Simulation summary

Formula	System	Functional	Remark	Result
gaseous BEt2Cl⁻	doublet, anion of: chlorodiethylborane	ωB97X-D3(BJ)	the ion is at best metastable	zero-point energy 3.663 eV
gaseous MnO(OH)⁻	sextet, anion of: hydroxooxomanganese	ωB97X-D3(BJ)	-	zero-point energy 0.371 eV
gaseous Co(EtCp)⁺	quartet, cation of: (ethylcyclopentadienyl)cobalt	ωB97X-D3(BJ)	-	zero-point energy 3.827 eV
gaseous SiMe3(OCH2CF3)⁺	doublet, cation of: trimethyl(2,2,2-trifluoroethoxy)silane	ωB97X-D3(BJ)	-	zero-point energy 4.293 eV
gaseous MnH(CO)	name: carbonylhydridomanganese	ωB97X-D3(BJ)	-	zero-point energy 0.334 eV; lowest harmonic wavenumber ν̃_min 216 cm⁻¹; highest normal-mode frequency (harmonic) 2062 cm⁻¹
gaseous Sb(vinyl)2	name: divinylantimony	ωB97X-D3(BJ)	-	zero-point energy 2.276 eV
gaseous AlF3(OMe2)⁻	doublet, in loosely held pieces, anion of: (dimethyl ether)trifluoroaluminium	ωB97X-D3(BJ)	the ion is at best metastable	zero-point energy 2.391 eV
gaseous NbBr4	name: niobium tetrabromide	ωB97X-D3(BJ)	-	zero-point energy 0.097 eV; lowest harmonic wavenumber ν̃_min 36 cm⁻¹; highest normal-mode frequency (harmonic) 348 cm⁻¹
gaseous tfac	name: the neutral radical of the trifluoroacetylacetonato ligand	ωB97X-D3(BJ)	-	zero-point energy 2.372 eV
gaseous CF2ClCF2Cl	name: 1,2-dichlorotetrafluoroethane	ωB97X-D3(BJ)	-	zero-point energy 0.708 eV; lowest harmonic wavenumber ν̃_min 69 cm⁻¹; highest normal-mode frequency (harmonic) 1308 cm⁻¹
gaseous Rh(hfac)(cod)⁻	doublet, anion of: (1,5-cyclooctadiene)(hexafluoroacetylacetonato)rhodium	ωB97X-D3(BJ)	-	zero-point energy 6.801 eV
gaseous InCl(OH)	name: chloro(hydroxo)indium	ωB97X-D3(BJ)	-	zero-point energy 0.370 eV
gaseous BH⁺	doublet, cation of: boron monohydride	ωB97X-D3(BJ)	-	zero-point energy 0.158 eV; harmonic vibrational wavenumber 2548 cm⁻¹
gaseous SnF4(NCMe)	name: (acetonitrile)tetrafluorotin	ωB97X-D3(BJ)	-	zero-point energy 1.516 eV
gaseous Ti(O)H2	name: dihydridooxotitanium	ωB97X-D3(BJ)	-	zero-point energy 0.385 eV
gaseous SnH2(tBu)⁺	singlet, cation of: (tert-butyl)dihydridotin	ωB97X-D3(BJ)	-	zero-point energy 3.652 eV
gaseous CoH(CO)4⁻	doublet, rearranged, anion of: tetracarbonylhydridocobalt	ωB97X-D3(BJ)	-	zero-point energy 1.085 eV
gaseous Ti(OEt)2⁺	doublet, cation of: diethoxotitanium	ωB97X-D3(BJ)	-	zero-point energy 3.854 eV
gaseous AlBr2I	name: dibromoiodoaluminium	ωB97X-D3(BJ)	-	zero-point energy 0.096 eV
gaseous Zr(NMe2)(OH)2⁻	singlet, anion of: (dimethylamido)dihydroxozirconium	ωB97X-D3(BJ)	more diffuse functions might bind the anion more	zero-point energy 2.847 eV
gaseous AlOBr⁻	doublet, anion of: bromooxoaluminium	ωB97X-D3(BJ)	-	zero-point energy 0.091 eV
gaseous Rh(PF3)4⁺	singlet, cation of: tetrakis(trifluorophosphine)rhodium	ωB97X-D3(BJ)	-	zero-point energy 1.222 eV
gaseous ZrCl3(SMe)⁻	doublet, anion of: trichloro(methanethiolato)zirconium	ωB97X-D3(BJ)	-	zero-point energy 1.140 eV
gaseous NbFCl4⁺	doublet, cation of: tetrachlorofluoroniobium	ωB97X-D3(BJ)	-	zero-point energy 0.217 eV; lowest harmonic wavenumber ν̃_min 17 cm⁻¹; highest normal-mode frequency (harmonic) 758 cm⁻¹
gaseous Sb(NMe2)3⁺	doublet, cation of: tris(dimethylamido)antimony	ωB97X-D3(BJ)	-	zero-point energy 6.701 eV
gaseous BMe(NMe2)2	name: bis(dimethylamino)(methyl)borane	ωB97X-D3(BJ)	-	zero-point energy 5.689 eV
gaseous SiF2(SMe)⁻	singlet, anion of: difluoro(methanethiolato)silicon	ωB97X-D3(BJ)	-	zero-point energy 1.199 eV; lowest harmonic wavenumber ν̃_min 72 cm⁻¹; highest normal-mode frequency (harmonic) 3146 cm⁻¹
gaseous RuF(CO)2⁻	singlet, anion of: dicarbonylfluororuthenium	ωB97X-D3(BJ)	-	zero-point energy 0.506 eV; lowest harmonic wavenumber ν̃_min 70 cm⁻¹; highest normal-mode frequency (harmonic) 2009 cm⁻¹
gaseous ZnMe(SiH3)⁺	doublet, cation of: methyl(silyl)zinc	ωB97X-D3(BJ)	-	zero-point energy 1.595 eV
gaseous C5Me5⁺	triplet, cation of: pentamethylcyclopentadienyl radical	ωB97X-D3(BJ)	-	zero-point energy 5.979 eV
gaseous AlH(tBu)⁺	singlet, cation of: (tert-butyl)hydridoaluminium	ωB97X-D3(BJ)	-	zero-point energy 3.469 eV
gaseous SeOCl2⁻	doublet, anion of: dichlorooxoselenium	ωB97X-D3(BJ)	-	zero-point energy 0.117 eV